{"formula": "tetragonal MoRuTaTi", "sg": "P4mm, tetragonal", "xc": "PBEsol", "electronic density of states near the Fermi level (within about 0.2 eV) [states/eV per atom]": 0.721, "average electron speed at the Fermi level [10⁵ m/s]": 4.115, "arithmetic mean of the Voigt and Reuss shear moduli [GPa]": 89.00, "Hill-averaged Young's modulus [GPa]": 236.8, "elastic tensor component C11 [GPa]": 377.4, "elastic tensor component C12 [GPa]": 177.7}
{"formula": "tetragonal AlCr₂Mn₃", "sg": "P4/mmm, tetragonal", "case": "under biaxial strain of +3% in the (001) plane", "xc": "revTPSS", "volume per atom [A^3/atom]": 11.5}
{"formula": "wurtzite gallium monophosphide", "sg": "P6₃mc, hexagonal", "xc": "PET-OMAD-S (machine-learned potential)", "arithmetic mean of the Voigt and Reuss shear moduli [GPa]": 44.38, "Hill-averaged Young's modulus [GPa]": 111.7, "max. Γ phonon freq. (computed cell) [cm⁻¹]": 355.6, "νH": 0.259, "isotropic aggregate VP [km s⁻¹]": 5.726, "transverse acoustic velocity vT in polycrystalline form [km s⁻¹]": 3.267, "experiment": "GaP (F-43m): shear modulus 56.5 GPa, Young's modulus 140 GPa, Poisson's ratio 0.31 (single crystal), longitudinal speed of sound 6.3 km/s, transverse speed of sound 3.75 km/s"}
{"formula": "orthorhombic HgTe₂Zn", "sg": "Pmc2₁, orthorhombic", "xc": "r2SCAN", "formation energy [eV/atom]": -0.37}
{"formula": "tetragonal MgS₂SeZn₂", "sg": "I4̄m2, tetragonal", "xc": "r2SCAN", "computed band gap Eg [eV]": 2.59}
{"formula": "monoclinic GeMg₂O₈Sn₂", "sg": "C2, monoclinic", "xc": "PBEsol", "electron band mass [m_0]": 0.30}
{"formula": "tetragonal HfO₈TiZr₂", "sg": "I4̄2m, tetragonal", "case": "under biaxial strain of -1% in the (001) plane", "xc": "PBEsol+DMFT", "maximum long-time d-shell magnetic moment in the paramagnetic phase [μB]": 0.000, "max. instantaneous d moment [μB]": 1.187}
{"formula": "rhombohedral AlPd₃", "sg": "R3̄m, rhombohedral", "xc": "PBEsol+SOC", "electronic density of states near the Fermi level (within about 0.4 eV) [states/eV per atom]": 0.743}